Within DFT (PBEsol), TiMo11 (Cmmm) is found to have a θ_D^el of 461.8 K.
orthorhombic K2TeI2Br2 (Fmmm, no. 69) was studied in HSE06 hybrid DFT, where its θ_D^el equals 104.1 K.
Within MACE-MPA-0 (machine-learned potential), orthorhombic Mg3Zn5S3O2SeTe2 (Pmm2, no. 25) is found to have a θ_D^el of 249.1 K.
Within DFT (PBEsol), VPd (Pnma) is found to have a θ_D^el of 397.3 K.
monoclinic Pd3AgZn (C2/m, no. 12) was studied in DFT (PBEsol), where its θ_D^el equals 283.6 K.
monoclinic AuCu6In2 (C2/m, no. 12) was studied in PET-OMat-S (machine-learned potential), where its θ_D^el equals 220.7 K.
Sr2GeAsSb (P-1) was studied in DFT (PBEsol) (remark: doubtful: it relaxed to a cell whose proportions differ from the given one's by over 8%), where its θ_D^el equals 128.2 K.
Within DFT (PBEsol), CsGaO2 (C2/m) is found to have a θ_D^el of 358.8 K.
Within r2SCAN meta-GGA, Zr2NiPt (Pmc21) is found to have a θ_D^el of 260.5 K.
Within r2SCAN meta-GGA, monoclinic Ca2IrRhGa (C2, no. 5) is found to have a θ_D^el of 284.6 K.
orthorhombic Hf3Mo2Pd (Cmmm, no. 65) was studied in DFT (PBEsol), where its θ_D^el equals 279.3 K.
Within r2SCAN meta-GGA, triclinic KMgSbBr5Cl (P1, no. 1) is found to have a θ_D^el of 140.1 K.